Compound  Case  Theory  Remark  C-I distance in the transition state (breaking bond) [Å]  Magnitude of the transition state's imaginary frequency (rigid slab) [cm-1]  Net Bader charge on the adsorbate in the transition state [e]  Zero-point correction to the forward barrier [eV]
CH₃CH₂I(ads) → C₂H₅(ads) + I(ads) on Ir(111) with 1.9 nm⁻² of preadsorbed hexafluoroacetylacetonate  1.61 nm² cell, hfac: hexafluoroacetylacetonate  rev-vdW-DF2  further bonds break past the saddle  2.74  128  0.40  -0.14